Simulation summary

MgCdSe2 [R3m] by r2SCAN (remark: without LO-TO splitting) -> highest zone-center phonon 283 cm⁻¹
Cd3HgSe4 [Pm-3m] by vdW-DF-cx -> calculated band gap 0.00 eV
NiCu2Sn4 [C2/m], +1% uniaxial strain along [001] by PBEsol+DMFT -> calculated band gap 0.00 eV
3R-MoSSe [R3m], under biaxial strain of -1.5% in the (0001) plane by r2SCAN+D3(BJ) -> volume 18.7 Å³ per atom